At the r2SCAN meta-GGA level, MgCa₃C₆ (Pm) shows a directional harmonic mean hole mass ⟨1/mh*⟩⁻¹ of 1.173 m_0 and an ω_max(Γ) of the simulation cell of 1741 cm⁻¹.

According to PET-OMat-S (machine-learned potential), Pd₂NbHf₃ (P4mm) has an average volume per atom of 19.1 Å3/atom.